We ran AM05 on Zr substituting for Sc in wolframite-type ScTaO4 (P2/c) (1 in 4) and found that its calculated widest gap near the Fermi level is 3.993 eV and its calculated gap between filled and empty levels is 0.000 eV.
We ran optB86b-vdW on a lead dopant on a sodium site (PbNa) in NaLiPt₄ (#216) (1 out of 4) and found that its density of states within about 0.4 eV of the Fermi level is 0.382 states/eV per atom.
We ran HSEsol on a (110) slab of zinc-blende aluminium arsenide (#216) (film 14.1 angstroms in thickness) and found that its calculated band gap is 1.5 eV. When bulk AlAs (zincblende, F-43m) is measured, the band gap is 2.13 eV (300 K).
When a (010) slab of ZrTiO₄ (zirconium titanate) (#11) (film 3.6 angstroms in thickness) is calculated with DFT (PBEsol), the mean distance to the nearest neighbour is 1.879 Å, the distance between the film's outermost nuclei is 2.349 Å and the shortest distance between two atoms is 1.807 Å.
We ran PET-OMat-S (machine-learned potential) on a (001) slab of orthorhombic perovskite barium cerium oxide (#62) (film 9.3 angstroms in thickness) and found that its surface energy is 0.7 J/m2.
When a (100) slab of FeB-type titanium monosilicide (film 6.5 angstroms in thickness) is calculated with DFT (PBE), the surface energy is 2.3 J/m2.
We ran DFT (PBE) on a neutral gallium-site vacancy (VGa) in Ca₂GaSn (#38) (28-atom supercell, elemental reference states) (remark: doubtful: it includes the strain energy of another functional's geometry) and found that its formation energy is 1.3 eV.
When a (100) slab of GeSiO₄ (#113) (film 6.5 angstroms in thickness) is calculated with DFT (PBE), the surface energy is 0.8 J/m2.